r²SCAN+U predicts that MnFeO(AsO₄) (C2/c) has a current spin polarization P (maximized over direction) of 0.0 %, a largest altermagnetic splitting between spin-up and spin-down bands of 0.00 eV, an average altermagnetic spin splitting of 0.000 eV and an energy of the lowest non-altermagnetic order relative to the lowest altermagnetic order of -1.2 meV per magnetic atom.